Calculated properties

O/Al(111) at a coverage of 1.2 atoms/nm², recoil ejection of AlO from the surface, kick along the outward normal to the group AlO as a whole with ligands that it shared with its neighbours, which has 9 Al-Al and 2 O-Al bonds to the surface and whose Al lies 0.76 Å below the highest atom, 0.83 nm² cell at 0 K, one trajectory after a recoil of 11.1 eV by r2SCAN molecular dynamics -> restoring force on AlO at 7.67 fs 2.80 eV/Å, restoring force on AlO at 15.41 fs 3.05 eV/Å, restoring force on AlO at 23.23 fs 2.62 eV/Å, restoring force on AlO at 32.59 fs 2.01 eV/Å, restoring force on AlO at 42.27 fs 1.95 eV/Å, restoring force on AlO at 53.71 fs 2.00 eV/Å